Calculations on the band of the Mo-F stretch of F bonded to Mo (one mode per cell) at the reacting site after the step MoF6 → MoF5* + F* on clean Ru(0001) (lateral cell size 1.0 nm²) with rev-vdW-DF2 (remark: not checked against measurements; the product may have lower forms) yield an infrared intensity I⊥ (per cell, field perpendicular to the surface plane) of 48 km/mol.